When amorphous gallium zinc oxide (5:1 Ga:Zn) with one O replaced by F (total charge +1, fluoride configuration, F forming a 1.97 Å bond to Ga and a 1.99 Å bond to Zn) is calculated with r2SCAN (remark: a learned potential made the glass; it settled at another place or with other bonds), the wavenumber of the highest harmonic normal mode of the defect in a frozen host is 371 cm-1 and the Bader charge on that F atom is -0.78 e.